Computed values

## alpha-cristobalite SiO2 (101) surface carrying 4.9 × 10¹⁴ single silanols/cm², band of the antisymmetric deformation of CH3 bonded to N (mixed with the antisymmetric deformation of CH3 bonded to C; 4 modes per cell) at the reacting site after the step O-H* + Mo(NtBu)2(NMe2)2 → O-Mo(NtBu)2(NMe2)* + HNMe2, simulation cell of 1.6 nm²
rev-vdW-DF2 results
remark: such values missed their lab check in r2SCAN+rVV10; the product may have lower forms
intensity-weighted mean harmonic frequency: 1433 cm⁻¹

## Si, defect pair of N on a lattice site and Sn on a lattice site, charge 0, C3v symmetry, local vibrational mode: the only one, 2-fold degenerate
HSE06 at r2SCAN's lattice results
harmonic vibrational frequency (64-site supercell, single k-point): 614 cm⁻¹